| compound | symmetry | system | functional | remark | result |
|---|---|---|---|---|---|
| wurtzite AlN | P63mc | Hf on Al's site next to Y on Al's site, charge 0, spin 1/2, about C1 symmetry, nucleus: Al with 4 N at 1.88 to 1.89 Å, 5.31 Å from the atom with the most spin | DD-PBE0 on HSE06 geometries | - | ²⁷Al quadrupolar coupling constant 1.76 MHz; atomic spin population (Voronoi partitioning) 0.006 electrons |
| sapphire (Al2O3) | - | complex of carbon replacing aluminum and fluorine replacing oxygen, charge +3, spin 1/2, about C1 symmetry, nucleus: Al with 5 O at 1.81 to 2.00 Å, 2.0 Å from the atom with the most spin | hybrid DFT (HSE06) | - | ²⁷Al quadrupolar coupling constant 8.26 MHz; asymmetry parameter of the electric-field-gradient (EFG) tensor 0.55; atomic spin population (Voronoi partitioning) -0.006 electrons; s-orbital spin population in the atom's PAW sphere -0.001 electrons; local p-channel spin population (PAW-sphere projection) -0.003 electrons; d-projected spin magnetization within the atom's PAW sphere -0.001 electrons |
| 4H-SiC | P63mc | Al on Si's site next to interstitial F, 4H polytype, charge -1, spin 1/2, on the hexagonal site of Si, about C1 symmetry, nucleus: Al with 1 F at 1.77 Å and 3 C at 1.94 to 1.99 Å, part of the defect, 2.44 Å from the atom with the most spin | PBEsol on HSE06 geometries | this charge is never the stable one | ²⁷Al quadrupolar coupling constant 20.0 MHz; atomic spin population (Voronoi partitioning) 0.044 electrons |
| h-BN | P6_3/mmc, no. 194 | complex of aluminum replacing boron and a boron-on-nitrogen antisite, at the measured lattice, charge +3, spin 1/2, about Cs symmetry, nucleus: Al with 3 N at 1.98 to 1.99 Å and 1 B at 2.13 Å, part of the defect, 2.13 Å from the atom with the most spin | r2SCAN on HSE06 geometries | - | ²⁷Al quadrupolar coupling constant 10.3 MHz; atomic spin population (Voronoi partitioning) 0.111 electrons |